Calculations on Rh(CH2CHCH2)3(a) → Rh(CH2CHCH2)2(a) + CH2CHCH2(a) on hydrogen-precovered rhodium (111) at 12.7 H nm⁻² (slab cell with a surface area of 1.57 nm²) with rev-vdW-DF2 (remark: DFT didn't follow the whole path) yield a Rh-C separation at the saddle point for the dissociating bond of 2.80 Å, a rigid-slab imaginary frequency at the first-order saddle point, given as a positive number of 61 1/cm, a net atomic Bader charges summed over the adsorbate in the transition state of 0.37 e and a ZPE difference between transition state and initial state of -0.04 eV.